Calculated properties

RPBE//rev-vdW-DF2 predicts that the reaction Ni(Me-amd)2* → Ni(CH3NC(CH3)NCH2)(Me-amd)* + H* on Al/Ni-terminated NiAl(110) precovered with 7.3 CH3 per nm² (1.64 nm² cell, Me-amd: N,N'-dimethylacetamidinate) (remark: the barrier may be far too high, as the path may not begin at the reactant's lowest pose; the surface itself rearranges; the layer rearranges into a higher form than its reference, and a lower one may exist) has a transition-state energy relative to the gas-phase reactant of 4.45 eV.
r2SCAN meta-GGA predicts that t-phase (P42/nmc) ZrO₂ containing 12.5 at.% Al on a cation basis and compensating V_O on 3.12% of the O sites, with Al successively filling adjacent cation planes parallel to (001) of the polar phase (Zr₂₈Al₄O₆₂ supercell, cell shape and volume relaxed to zero stress) (remark: the same calculation in r2SCAN+rVV10 missed its lab check; the polar phase is strongly distorted; the tetragonal cell has distorted in this method) has a relative energy (polar Pca2_1 phase = 0) of -17.4 meV per formula unit.